1. a-InGaZnO$_{4}$ at a low density of 5.24 g/cm³, O atom (neighbours In at 2.13 Å (which has 5 O), In at 2.15 Å (6 O), In at 2.16 Å (6 O)), defect-free, melt-quenched sample 2, broadened by 1 eV, energy scale aligned to the experimental peak of ZnO: r2SCAN with a full core hole (remark: not checked against measurements; a learned potential made the glass) oxygen K-edge photoabsorption cross section at peak 1 of 3 1.22 Mb, O K-edge XAS intensity at the top of peak 2 of 3 (as a cross section) 0.69 Mb, oxygen K-edge X-ray absorption cross section at peak 3 of 3 0.48 Mb